First-principles data

When Gd2MoO2 (space group I4/mmm, tetragonal) (+2% uniaxial strain along [001]) is calculated with DFT-HSE06, the calculated bandgap is 0.0 eV. We ran DFT-HSE06 on Ir3AgCu2Al2 (space group Pmmm, orthorhombic) and found that its formation enthalpy is -0.4 eV atom⁻¹. We ran DFT-r2SCAN on Rb2CdSnTe4 (space group I-42m, tetragonal) and found that its calculated bandgap is 1.2 eV. When Ca6SO2I6 (space group P-31m, trigonal) is calculated with MGGAC, the electron effective mass m* is 0.79 m0. When Ti5Ni3Pd3Al (space group Imm2, orthorhombic) (at 6 GPa) is calculated with DFT-r2SCAN, the calculated bandgap is 0.0 eV. When SrPtSn3 (space group I4mm, tetragonal) is calculated with DFT-PBEsol, the elastic modulus C33 is 90.29 GPa, the elastic modulus C44 is 13.38 GPa, the VRH Poisson's ratio is 0.383, the longitudinal wave velocity of the polycrystalline aggregate is 3.316 km s⁻¹, the aggregate shear-wave velocity V_S is 1.445 km s⁻¹ and the Θ_D (elastic) is 162.3 K. We ran PET-OMat-S (machine-learned potential) on PbCd2ZnSe4 (space group Cm, monoclinic) and found that its Γ-point frequency of the computational cell's topmost phonon branch is 186.2 1/cm and its energy per atom referenced to the Pm-ordered phase with 62% unlike pairs is -12.92 meV atom⁻¹. When PdIr2Si2 (space group P-3m1, trigonal) is calculated with DFT-PBEsol, the density is 12.71 g cm⁻³, the mean nearest-neighbour (NN) spacing is 2.426 Å, the unit cell dimension a is 4.031 Å, the lattice constant c is 5.078 Å and the average distance from the Pd site to its 6 nearest neighbors is 2.554 Å. We ran r²SCAN+D3(BJ)-ATM on Ca2Ti2SnO8 (space group C2/m, monoclinic) (-1.5% uniaxial strain along [001]) (remark: doubtful) and found that its electron effective mass m* is 2.29 m0. When Hf2PdAs4 (space group P-4m2) is calculated with sX-LDA, the DOS within ~0.2 eV of E_F is 0.297 states/eV per atom. When InGa2AlSb4 (space group I-4, tetragonal) is calculated with DFT-PBEsol (remark: doubtful: the gap is so narrow that the bands may be inverted), the hole effective mass (harmonic mean over directions) is 0.047 m0. When MgCd4S4Se (space group Imm2, orthorhombic) is calculated with DFT-PBEsol (remark: without LO-TO splitting), the highest optical phonon frequency at Γ is 348 1/cm. We ran DFT-HSE06 on LaAgSeSO8 (space group P3m1, trigonal) (+2.4% biaxial strain in the (0001) plane) and found that its calculated E_g^dir is 4.917 eV, its E_strain is 4.292 meV atom⁻¹ and its avg. in-plane stress (+ = tension) is 1.946 GPa. When CdNb2O6 (space group C2/m) (-3.6% biaxial strain in the (001) plane) is calculated with DFT (LDA), the atomic volume is 12 Å³ per atom. When CoSn2 (space group I4/mcm) (+0.8% biaxial strain in the (100) plane) is calculated with WC, the calculated bandgap is 0.0 eV. We ran DFT-PBEsol on CaSn2S3 (space group P-3m1) (at 3 GPa) and found that its median energy of optical transitions is 3.141 eV. When RhAg3Cu4 (space group I4/mmm, tetragonal) is calculated with DFT-PBEsol, the atomic volume is 14 Å³ per atom. We ran r²SCAN+D3(BJ) on C16H4Br4N4 (space group P-1, triclinic) (+2.4% biaxial strain in the (100) plane) (remark: doubtful) and found that its electron effective mass m* is 2.64 m0. When copper iron disulfide (space group I-4, tetragonal) (+3% uniaxial strain along [001]) is calculated with DFT-PBEsol, the net magnetic moment μ is 0.0 Bohr magnetons per atom. We ran DFT-PBEsol on LiBa4Nb3O12 (space group Im-3m) and found that its electron effective mass m* is 0.79 m0. When V3Te4Se2 (space group P3m1) is calculated with MS0, the net magnetic moment μ is 0.3 Bohr magnetons per atom. We ran r²SCAN+D4 on C2H6Hg2O6S2 (space group C2/c, monoclinic) (at 6 GPa) and found that its atomic volume is 10 Å³ per atom. When Au2RuBr6 (space group R-3, rhombohedral) is calculated with DFT (LDA), the atomic volume is 24 Å³ per atom. We ran SCAN on barium manganese tungstate (space group Fm-3m, cubic) (at 10 GPa) and found that its net magnetic moment μ is 0.5 Bohr magnetons per atom. When NbRh (space group Pmma, orthorhombic) is calculated with AM05 (remark: doubtful: it includes the strain energy of another functional's geometry), the formation enthalpy is -0.4 eV atom⁻¹. We ran DFT-PBEsol on FeMn2TiO6 (space group R3) and found that its atomic volume is 10 Å³ per atom. When L12 TiCo3 (space group Pm-3m) (+0.75% uniaxial strain along [111]) is calculated with TASK (remark: doubtful), the DOS within ~0.2 eV of E_F is 0.789 states/eV per atom, the Fermi-surface average of v_F is 2.922 10⁵ m/s, the spin polarization near the Fermi level is -91.28 % and the largest on-site spin moment is 1.287 Bohr magnetons. We ran DFT-r2SCAN on MnFeCo3Ni3 (space group Cccm, orthorhombic) (+1% biaxial strain in the (001) plane) and found that its unit cell dimension a is 6.959 Å, its unit-cell edge length b is 7.297 Å, its lattice constant c is 7.076 Å, its density is 8.571 g cm⁻³, its mean nearest-neighbour (NN) spacing is 2.480 Å and its smallest first-neighbour distance of iron is 2.477 Å. We ran DFT-PBEsol on CrCu5 (space group C2/m, monoclinic) and found that its formation enthalpy is 0.2 eV atom⁻¹. We ran DFT-HSE06 on Sr3HgSb2O9 (space group P-3m1, trigonal) and found that its calculated E_g^dir is 1.579 eV. We ran DFT-r2SCAN on Ga7P2N4Sb (space group R3m, rhombohedral) and found that its atomic volume is 16 Å³ per atom. We ran DFT-PBEsol on K2In2S3Te (space group C2) (+1% biaxial strain in the (010) plane) and found that its E_strain is 0.683 meV atom⁻¹ and its avg. in-plane stress (+ = tension) is 0.376 GPa.